F-43m ZnSe(110) on F-43m CuBr(110); r²SCAN+rVV10 with HSE06 band edges; valence offset (film less substrate): -0.381 eV; conduction offset (film less substrate): -0.226 eV
Fm-3m PbSe(110) on I-42d CuGaS2(110); r²SCAN+rVV10 with HSE06 band edges; valence offset (film less substrate): 0.248 eV; conduction offset (film less substrate): -1.63 eV